1. Zn4SeS3 in P-43m, interstitial Ar, an ordered alloy: DFT-HSE06 closest argon–zinc distance, charge state +2 2.66 Å, closest argon–zinc distance, charge state 0 2.43 Å